Simulation summary

We ran PBEsol on Mn_Lu in beta-Lu₂Si₂O₇ (1/6 substitution) and found that its cell spin magnetic moment is 4 μ_B and its largest atomic spin magnetic moment is 3.413 μ_B. When Pb_Ga (site 2 of 4) in In₂Ga₄P₅As (P3m1, no. 156) (1/16 substitution) is calculated with PBEsol (remark: doubtful: the moment doesn't fit the electron count, so bands are partly filled on this k-mesh), the cell spin magnetic moment is 0.556 μ_B and the largest atomic spin magnetic moment is 0.068 μ_B. When Cl substituting for S (site 7 of 7) in Mg3Pb5S7Se (Cm) (1 in 21) is calculated with PBEsol (remark: doubtful), the cell spin magnetic moment is 0.105 μ_B and the largest atomic spin magnetic moment is 0.003 μ_B. When S substituting for O (next to 2 Ni) in Y2Ni2O7 (Fd-3m) (1 in 28) is calculated with vdW-DF2 (remark: doubtful: the moment doesn't fit the electron count, so bands are partly filled on this k-mesh), the cell spin magnetic moment is 2.542 μ_B and the largest atomic spin magnetic moment is 0.626 μ_B.